Simulation summary

A surface Rh atom (bonded to 9 Rh, and to Cl of the adsorbate; level with the adsorbate-free surface's top heavy atom; one of 3 alike) beside reacted ClF3 (split into Cl (on Rh) and 3 × F (on Rh)) on adsorbate-free Rh(111) (θ = 1.01 nm⁻²) was studied in r2SCAN+rVV10 (remark: other products may be lower), where its shortest Rh–Rh bond equals 2.64 angstrom, its largest bond length d(Rh–Rh) equals 2.74 angstrom and its length of the Rh-Cl bond to the adsorbed species equals 2.42 angstrom.